DFT results

cubic zinc telluride [F-43m, No. 216], in shear on (111) along [11-2], other stresses relaxed
functional: DFT (r2SCAN)
remark: on a coarse k-mesh that may miss the band edges
band gap (at r2SCAN's highest stress): 0.00 eV

cubic boron arsenide [F-43m, No. 216], in tension along [210], other stresses relaxed
functional: DFT (r2SCAN)
remark: on a k-mesh that may miss the band edges
calculated band gap (at 12.5% tensile strain): 0.00 eV
calculated band gap (at 15% tensile strain): 0.00 eV
calculated band gap (at 17.5% tensile strain): 0.00 eV
calculated band gap (at 20% tensile strain): 0.00 eV
calculated band gap (at 22.5% tensile strain): 0.00 eV
calculated band gap (at 25% tensile strain): 0.00 eV

indium(III) phosphide [F-43m, No. 216], ordered alloy with Al substituting for 1 of 8 In atoms, neutral In7AlP8 cell of symmetry F-43m, in tension along [111], other stresses relaxed
functional: DFT (r2SCAN)
remark: on a k-mesh that may miss the band edges
calculated band gap (from the highest filled to the lowest empty level, so zero if the guest adds carriers, at 0% tensile strain): 1.31 eV
calculated band gap (from the highest filled to the lowest empty level, so zero if the guest adds carriers, at 1% tensile strain): 1.25 eV
calculated band gap (from the highest filled to the lowest empty level, so zero if the guest adds carriers, at 2.5% tensile strain): 1.13 eV
calculated band gap (from the highest filled to the lowest empty level, so zero if the guest adds carriers, at 5% tensile strain): 0.91 eV
calculated band gap (from the highest filled to the lowest empty level, so zero if the guest adds carriers, at 7.5% tensile strain): 0.65 eV
calculated band gap (from the highest filled to the lowest empty level, so zero if the guest adds carriers, at 10% tensile strain): 0.39 eV

Al2O3 [R-3c], cleavage through a sheet of Ca on Al sites in the (01-12) plane, corundum-type structure, 2.05 Ca per nm² or 1 per 2 primitive cells of the plane, neutral cell, cut between atomic planes 1.35 Å apart, with O outermost on both sides, with Ca in the crystal before cleaving
functional: DFT (r2SCAN)
remark: on a k-mesh that may miss the band edges
calculated band gap (with any defect levels): 0.39 eV